formula  case  theory  remark  E_seg vs. substitutional solute in bulk Ru (E_seg < 0: segregation favored) [eV]
Sn solute at the (10-12)[1-210] symmetrical tilt grain boundary in hcp Ru  solute on the most highly compressed Ru site, 0.69 nm² of boundary per solute atom  r²SCAN  this method missed its lab check  -0.12